r²SCAN+rVV10 run on Ru4FeSi3 in I41/amd finished: largest atom-resolved magnetic moment = 3.27 Bohr magnetons, magnetic polarization J = 0.49 T, magnitude of the spin polarisation of the Fermi-level density of states = 48 %, ferromagnetic stabilization energy relative to the lowest competing magnetic order = 29.4 meV per magnetic atom
r²SCAN run on MgPbO3 in R-3 finished: ρ_calc = 7.61 g/cm3, formation energy ΔE_cp relative to the most competing phases = 20 meV atom⁻¹, cohesive energy of the solid = 4.38 eV/atom
r²SCAN run on Rh8Fe in P-3m1 finished: spontaneous volume magnetostriction ω_s relative to the non-magnetic state = 1.88 %, unit-cell deformation Σ_M between spin-polarised and non-spin-polarised structures = 0.37 %
HSE06 run on CuMgCsC4 in I-4m2 finished: calculated E_gap = 3.57 eV
r²SCAN run on Mn2B in P4/mmm finished: net magnetic moment μ = 2.10 μ_B/atom
r²SCAN run on FeSr4O5 in Pmmm finished: net magnetic moment μ = 0.00 μ_B/atom
r²SCAN run on MnLaAsO6 in P312 finished: bulk elastic modulus = 165 GPa
r²SCAN+U+rVV10 run on TiCrF5 in C2/c finished: heat of formation = -3.21 eV/atom
HSE06 run on CuP2 in Pca21 finished: calculated direct gap E_g^dir = 1.86 eV, ρ_calc = 4.22 g/cm3; vs experiment: CuP2 (phase not stated): density = 4.2 g/cm³ (monoclinic crystals)
r²SCAN run on InEu2Li4Sb in R-3m finished: largest atom-resolved magnetic moment = 6.91 Bohr magnetons, magnetic polarization J = 0.00 T, magnitude of the spin polarisation of the Fermi-level density of states = 0.0 %, ferromagnetic stabilization energy relative to the lowest competing magnetic order = -26 meV per magnetic atom
r²SCAN+D4 run on NHCl4 in P-1 finished: average volume per atom = 22.2 Å³/atom
HSE06 run on monoclinic PdSe2 finished: calculated E_gap = 0.00 eV; vs experiment: PdSe2 (distorted pyrite-type orthorhombic, Pbca): band gap = 0.4 eV
r²SCAN+rVV10 run on NaTl4O2Br in C2/c finished: bulk elastic modulus = 22 GPa
r²SCAN+U+rVV10 run on MnKCl3 in I4/mcm finished: average volume per atom = 24.5 Å³/atom
r²SCAN+U run on Fe3Ni3O8 in R-3m finished: heat of formation = -1.46 eV/atom
r²SCAN run on Pt2YGe2 in I4/mmm finished: calculated E_gap = 0.00 eV